DFT results

| formula | functional | result |
|---|---|---|
| film of P6_3/mmc Ta3AlC2(0001) on I4/mmm Rb2HgO2(001) | r²SCAN+rVV10 | shortest distance across 4.05 Å; interface dipole 2.12 eV |
| film of P6_3/mmc Mg(10-10) on P6_3/mmc MnTe(10-10), lattice match 3 | r²SCAN+rVV10 | shortest distance across 2.81 Å; interface dipole -0.744 eV |
| film of Fm-3m LiI(100) on Pm-3m SrZrO3(100) | r²SCAN+rVV10 | shortest distance across 1.90 Å; interface dipole 2.68 eV |
| film of I-4 Ni3P(110) on Fd-3m Ge(100) | r²SCAN+rVV10 | shortest distance across 2.27 Å; interface dipole 0.289 eV |
| film of Pmn2_1 WTe2(001) on R-3 CaSnO3(01-12) | r²SCAN+rVV10 | shortest distance across 3.09 Å; interface dipole 0.0219 eV |
| film of Fm-3m TaN(100) on I-4 Cu2ZnGeTe4(001) | r²SCAN+rVV10 | shortest distance across 2.06 Å; interface dipole -1.20 eV |
| film of P-3m1 Co2AlSi2(11-20) on F-43m BP(110) | r²SCAN+rVV10 | shortest distance across 2.17 Å; interface dipole -0.331 eV |
| film of Pm-3m VTc(100) on I-42d AgGaSe2(101) | r²SCAN+rVV10 | shortest distance across 2.49 Å; interface dipole -0.568 eV |
| film of Pnnm NiSb2(101) on Fddd RuGa2(010) | r²SCAN+rVV10 | shortest distance across 2.32 Å; interface dipole -0.325 eV |
| Fm-3m Al(111) on Pmmm KAuO2(011), fit 2 | r²SCAN+rVV10 | shortest distance across 1.71 Å; interface dipole 0.134 eV |
| film of P4_2/nmc Nb4O5(100) on F-43m ZnSe(110) | r²SCAN+rVV10 | shortest distance across 1.94 Å; interface dipole -0.808 eV |
| film of P4_2/mnm MoO2(100) on Fm-3m SrO(100) | r²SCAN+rVV10 | shortest distance across 2.75 Å; interface dipole 2.38 eV |
| R32 Ni3Se2(10-11) on Pm-3m BaZrO3(100) | r²SCAN+rVV10 | shortest distance across 2.08 Å; interface dipole 2.84 eV |
| film of P4/mbm Ta3B2(110) on Pnma BeAl2O4(010), lattice match 2 | r²SCAN+rVV10 | shortest distance across 1.94 Å |
| Pm-3n Nb3Te(111) on C2/c MgGeO3(11-1) | r²SCAN+rVV10 | shortest distance across 1.83 Å; interface dipole -1.26 eV |
| film of R-3c Ti2O3(0001) on P4bm Ba2TiSi2O8(100) | r²SCAN+rVV10 | shortest distance across 1.95 Å; interface dipole 0.256 eV |
| Pbcn W2C(010) on F-43m BP(110) | r²SCAN+rVV10 | shortest distance across 1.59 Å; interface dipole -0.761 eV |
| film of P4_2/m PdS(110) on P6_222 CrSi2(10-10) | r²SCAN+rVV10 | shortest distance across 2.24 Å |
| Fm-3m Cu(111) on R-3m Ca2AsI(0001) | r²SCAN+rVV10 | shortest distance across 2.71 Å; interface dipole 1.01 eV |
| R-3c InF3(0001) on Fd-3m Si(111) | r²SCAN+rVV10 | shortest distance across 1.61 Å |
| P4/mmm TiAlN2(001) [rock salt (100)] on P2/c ScNbO4(110) | r²SCAN+rVV10 | shortest distance across 1.86 Å; interface dipole -2.29 eV |
| film of C2/m NbSb2(20-1) on P-3m1 SrMg2N2(10-11) | r²SCAN+rVV10 | shortest distance across 2.24 Å; interface dipole 2.43 eV |
| P63/mmc Re(0001) on R-3m GeSb2Te4(0001) | r²SCAN+rVV10 | shortest distance across 2.66 Å; interface dipole 0.739 eV |
| film of Fm-3m Pt(111) on R-3m KBiS2(10-14) | r²SCAN+rVV10 | shortest distance across 2.28 Å; interface dipole 2.35 eV |